Calculated properties

| Compound | Symmetry | Theory | net magnetic moment μ [μ_B/atom] |
|---|---|---|---|
| Mg3InN | Pm-3m | r²SCAN | 0.00 |
| Zn2SiTe4 | I-42m | vdW-DF3-opt2 | 0.00 |